Simulation summary

According to scalar-relativistic r2SCAN, a pair of neutral Hg and Bi atoms in vacuum (lowest state found, impact parameter b = 0, vs. E_cm) (remark: not checked against measurements) has a distance of closest approach at 300 eV of 1.081 Å, a distance of closest approach at 1000 eV of 0.819 Å and a distance of closest approach at 3000 eV of 0.611 Å. According to HSE06, P on Ga's site in alpha-Ga2O3 in R-3c (remark: this charge state isn't settled) has a closest phosphorus–oxygen distance, charge state +2 of 1.68 Å, a displacement of P from the lattice site in charge state +2 of 0.17 Å, a closest phosphorus–oxygen distance, charge state 0 of 1.68 Å and a displacement of P from the lattice site in charge state 0 of 0.28 Å. At the ωB97M-V/SMD//B3LYP-D4 level, the fifth transition state in the aqueous cleavage of the Si-N bond of Si(NH2)3-NH2 (a cluster model of silicon nitride) by HF with acetic acid (3 further explicit waters, etchant at 1 mol/L, its parts already together, associative path; at this point: H transfer) shows a WBI(Si–N_leaving) of 0.45, a net atomic charge of the silicon centre from intrinsic atomic orbitals of 1.77 e and a net atomic charge of the leaving N from IAO population analysis of -0.75 e. According to DD-RSH-CAM, the Na_Sb defect in orthorhombic antimony triselenide in #62 (Wyckoff 4c, CN = 6 (Se), d_avg = 2.95 Å) has a closest sodium–selenium distance, charge state 0 of 2.89 Å, a displacement of Na from the lattice site in charge state 0 of 0.59 Å, a closest sodium–selenium distance, charge state -2 of 2.89 Å and a displacement of Na from the lattice site in charge state -2 of 0.23 Å.